DFT results

Q: What does ωB97X-D3(BJ) give for gaseous InMe3(CO) (name: carbonyltrimethylindium)?
A: The Hirshfeld charge q(In) is 0.51 e, the Hirshfeld partial charge on each Me ligand is -0.22 e and the Hirshfeld charge of the carbonyl ligand is 0.14 e.

Task: estimate the r2SCAN+rVV10 with HSE06 band edges result for interstitial Cr in wurtzite CdS (space group P63mc) (remark: a lower state may be missing; a further charge may be stable).
Answer: lowest thermodynamically stable charge state 0.00 e

Q: What does r²SCAN give for the Ti–Ti solute pair (both atoms on Ru lattice sites) in Ru (space group P63/mmc, No. 194) (cell with 96 lattice sites, actual separation 3.76 Å, nominal site separation 3.79 Å, 4 mutual host neighbours)?
A: The relaxation volume difference ΔΩ_rel (pair minus sum of isolated defects) is 0.1 Å³, the largest displacement among the host lattice atoms is 0.04 Å, the partial charge on titanium from Bader analysis is 1.43 e, the nearest Ti–Ru separation is 2.66 Å and the displacement of Ti from the ideal lattice site is 0.01 Å.

Task: estimate the ωB97M-V/C-PCM//B3LYP-D4 result for neutral Si–O bond hydrolysis in Si(OSiH3)(OH)F–OSiH3 (SiO2 cluster model) in water (neat H₂O, 3 added explicit H₂O, associative route other than the lowest-lying one located) (remark: this method missed its lab check).
Answer: ΔG‡(25 °C, largest rise from reactants or any earlier minimum) 73.9 kJ/mol

Task: estimate the ωB97M-V//ωB97X-D3(BJ) result for the metathesis reaction Nb(CH3)3Cl2 + Si2H6 → NbH(CH3)3Cl + SiH3SiH2Cl in the gas phase (remark: not checked against measurements).
Answer: reaction enthalpy ΔH_r (298 K) 74.9 kJ/mol, reaction Gibbs energy Δ_rG at 100 °C and 1 bar 65.7 kJ/mol, reaction Gibbs energy Δ_rG at 200 °C and 1 bar 62.4 kJ/mol, reaction Gibbs energy Δ_rG at 300 °C and 1 bar 58.8 kJ/mol and reaction Gibbs energy Δ_rG at 400 °C and 1 bar 55.1 kJ/mol

Task: estimate the r2SCAN+rVV10 result for the reaction O-H* + TiCl4 → O-TiCl3* + HCl at a full inhibitor layer of bis(dimethylamino)dimethylsilane (bound by SiMe2(NMe2)2 + H* → SiC4H12N* + C2H7N; 2.1 per nm²), less one molecule per cell, on amorphous SiO2 with 4.1 OH/nm² (1.45 nm² periodic slab model) (remark: an unconfirmed saddle; one patch of a glass that a learned potential made; the reference layer relaxed to a lower form; the slab has a lower form).
Answer: reacting H–Cl bond distance at the saddle point 1.59 Å, reacting Ti–O bond distance at the saddle point 1.98 Å, reacting O–H bond distance at the saddle point 1.16 Å and reacting Ti–Cl bond distance at the saddle point 3.41 Å

Q: What does PBEsol + non-self-consistent spin-orbit coupling on rescaled r2SCAN geometries give for a freestanding 3.08 nm thick membrane with (100) surface orientation, made of Ir (space group Fm-3m, No. 225) (number of atomic layers N = 16)?
A: The N(E_F) is 0.980 states/(eV atom).

Task: estimate the r2SCAN+rVV10 result for wurtzite GaN containing 8.33 at.% yttrium relative to total cations ((0001) film, -1% biaxial strain, one Ga44Y4N48 SQS) (remark: not checked against measurements).
Answer: lattice parameter a 3.199 Å and unit-cell edge c 5.245 Å

Task: estimate the r2SCAN+rVV10 result for MoS2 (5 ML, AbA BcB AbA CaC AcA stacking) (bottom-up stacking notation, uppercase anions) (remark: not checked against measurements).
Answer: ΔV (electrostatic potential averaged over atomic sites, layer 2 − layer 1, counted from the bottom) -45.9 mV, transferred electron density Δn from layer 1 (lower) to layer 2 (upper) 1.70 ×10¹² cm⁻², ΔV (electrostatic potential averaged over atomic sites, layer 3 − layer 2, counted from the bottom) 55.6 mV, transferred electron density Δn from layer 2 (lower) to layer 3 (upper) -1.79 ×10¹² cm⁻², ΔV (electrostatic potential averaged over atomic sites, layer 4 − layer 3, counted from the bottom) 55.2 mV and transferred electron density Δn from layer 3 (lower) to layer 4 (upper) -1.77 ×10¹² cm⁻²

Task: estimate the RPBE on rescaled r2SCAN geometries result for a freestanding [100]-oriented nanowire, 0.56 nm in diameter, of MoSi2 (space group I4/mmm, No. 139) (6 atoms per unit cell, composition Mo2Si4) (remark: this method missed its lab check on elements' work functions; partly reconstructed from the ideal cut; counted from a Fermi level inside its gap).
Answer: WF 4.17 eV

Q: What does ωB97X-D3(BJ) give for gaseous PtH2⁺ (doublet, cation of: platinum dihydride)?
A: The ZPVE is 0.354 eV.

Task: estimate the r²SCAN result for TaN (space group P-6m2, No. 187) (WC-type phase, hydrostatically compressed to 8 GPa, then stretched along [2-1-10], other stresses kept at their preload values, stress and strain measured from the preloaded state).
Answer: lateral strain normal to both the tensile axis and [0001] at 27.5% elongation -10.1 %